ωB97M-V//ωB97X-D3(BJ) predicts that the gas-phase abstraction Ru(PhEt)(chd) + F → Ru(cyclo[C(CHCH3)CHCHCHCHCH])(chd) + HF (PhEt: ethylbenzene, chd: 1,3-cyclohexadiene) has a Eckart tunneling factor at the highest transition state (100 °C) of 1, a Eckart tunneling factor at the highest transition state (200 °C) of 1, a Eckart tunneling factor at the highest transition state (300 °C) of 1 and a Eckart tunneling factor at the highest transition state (400 °C) of 1.